First-principles data

With r²SCAN on r²SCAN+rVV10 geometries, we obtain for a Cl atom (bonded to Si of the surface; one of 2 alike) of reacted Cl2 (split into 2 × Cl (on Si)) on adsorbate-free β-Si3N4(0001) (surface coverage 0.67 nm⁻²) (remark: the surface is metastable, as it has a lower form; other products may be lower) a Bader charge of Cl (ground state) of -0.73 e, a Bader charge of Cl (with the core hole, counting its charge) of 0.03 e, an adsorbate's gain of Bader electrons with the core hole (which overstates the charge transfer) of 0.25 and a range of the initial-state Cl 2p3/2 shifts over the like atoms (highest less lowest) of 0.11 eV.
With DFT-HSE06, we obtain for C on O's site next to Ga on Zr's site in monoclinic ZrO2 in P21/c (in its lowest form at each charge) (remark: the supercell may bias an open shell's anisotropy; not checked against measurements) a transition level above the valence band top at a hydrostatic volume change of -1.5% (+2/+1) of 3.156 eV, a transition level above the valence band top at a hydrostatic volume change of +1.5% (+2/+1) of 3.240 eV, a transition level above the valence band top at -2% biaxial strain in the (001) plane (+2/+1) of 3.252 eV, a transition level above the valence band top at +2% biaxial strain in the (001) plane (+2/+1) of 3.188 eV, a transition level above the valence band top at -1% strain under uniaxial stress along [100] (+2/+1) of 3.221 eV and a transition level above the valence band top at +1% strain under uniaxial stress along [100] (+2/+1) of 3.161 eV.
With PBEsol on r²SCAN geometries, we obtain for vacancy-mediated migration of Os in cubic TiN in Fm-3m, no. 225 (substitutional on the Ti site, paired with V_Ti) (remark: not checked against measurements; activation energies built on it missed their lab check) a migration barrier (in all three dimensions) of 3.77 eV and a top of the highest hop in which the guest moves (above the lowest guest-vacancy pair) of 3.77 eV.
With r²SCAN+rVV10, we obtain for the reaction Y-O + NH3 → Y-NH2 + H-O of one molecule with one Y-O bond in amorphous phase of Y2Si2O7 (a single bond of length 2.39 Å selected for low TS energy, target Y bound to 8 O, departing O bound to 1 Si plus 2 Y at 92° and 112° from the bond) (remark: this method missed its lab check on reaction energies; a learned potential made the glass; other bonds change too; the search is unsure in glasses with a metal) a free energy of reaction (each gas at 1 bar, 25 °C) of 0.61 eV, a free energy of reaction (each gas at 1 bar, 400 °C) of 1.25 eV and a free energy of reaction (each gas at 1 bar, 900 °C) of 2.06 eV.
With optB88-vdW//rev-vdW-DF2, we obtain for the reaction ZrCp2* → Zr(Cp)* + (Cp)* on Al-terminated D023-ZrAl3(110) (remark: this method puts whole depositions too far uphill) a reaction energy (each species adsorbed separately) of -0.47 eV.
Calculations on interstitial P in zinc-blende InP in F-43m (charge 0, Cs symmetry, local vibrational mode: the highest of 3 found about its light atoms, mainly a stretch of P-P) with RPBE at r²SCAN's lattice yield a harmonic wavenumber (64-site cell, one k-point) of 487 cm-1.
With PBEsol ΔSCF on HSE06 geometries, we obtain for an Al atom (bonded to 4 O at 1.74 to 1.81 Å; 2.8 Å from the defect's centre; 1.7 Å into the amorphous Al2O3 from the interface) at an O vacancy (charge 0; 0.9 Å into the amorphous Al2O3 from the interface) in a stack of non-crystalline ZrO2 layer over a non-crystalline Al2O3 underlayer (remark: atoms' shifts narrowly missed their lab check; one small model of the interface; includes a wider rearrangement of the stack; the frozen core made Al's shifts 12% off in test molecules) a core-level Al 2p binding-energy shift (relative to the same atom without the defect) of 0.05 eV, an initial-state part of the Al 2p shift (relative to the same atom without the defect) of 0.06 eV and a final-state (screening) part of the Al 2p shift (relative to the same atom without the defect) of -0.01 eV.
With DFT-r2SCAN, we obtain for an O atom (neighbours Ga at 1.88 Å (which has 4 O), Ga at 1.91 Å (4 O), Zn at 1.91 Å (3 O); 2.35 Å from the defect) at an O vacancy (charge +2; the missing O was bonded to 1 Ga and 3 Zn; nearest metals Ga at 2.1 Å, Zn at 2.2 Å, Zn at 2.3 Å, Zn at 2.4 Å and Zn at 3.7 Å) in amorphous Ga-Zn oxide (Ga:Zn = 1:1) (remark: such values missed their lab check; a learned potential made the glass) a quadrupole coupling C_Q of ¹⁷O of 6.38 MHz and a field-gradient asymmetry η of 0.70.
With LAK on r²SCAN geometries, we obtain for a Zn atom (bonded to 4 O at 1.99 to 2.01 Å) in amorphous ternary oxide containing indium and zinc in a mole ratio of 1 to 1 (quenched sample no. 7, free of defects) (remark: such values missed their lab check; a learned potential made the glass) a quadrupole coupling C_Q of ⁶⁷Zn of 10.7 MHz.
With DFT-HSE06, we obtain for an As dangling bond, one As, one Ga and one In backbond, near the Al2O3/In0.5Ga0.5As(001) interface with As-terminated In0.5Ga0.5As (1.4 Å into the In0.5Ga0.5As from interface 2, the lower As-terminated (001) face of In0.5Ga0.5As against Al2O3, total charge 0, reaction: among the atoms of As-Cl + H2O, a step that breaks As-Cl, Al-O, Al-O and O-H and forms As-O, O-H, O-Al, Al-Cl and Al-O) (remark: one path at one site in one model; an end point may not be fully relaxed; the path dips below its start; not checked against measurements) a reaction energy (final less initial state) of 1.36 eV.
With HSE06 (relaxed in HSE06), we obtain for interstitial O in amorphous In-Ga-Zn oxide (In:Ga:Zn = 1:3:6) (remark: a learned potential made the glass; not checked against measurements; it may sooner change its charge at some sites; a lower hop is often missed) a standard deviation over sites of the lowest single-hop barrier (charge -2, the spare oxide ion moves on) of 0.35 eV.
Calculations on a 3-atom In cluster on bare TaC(100) (lowest form found, unreacted with the surface) with RPBE (remark: the same calculation in r2SCAN+rVV10 missed its lab check) yield a binding energy per atom against isolated adatoms (positive if bound) of 0.27 eV, an energy to detach one atom as an isolated adatom of 0.32 eV and a binding energy per atom against free atoms (positive if bound) of 1.96 eV.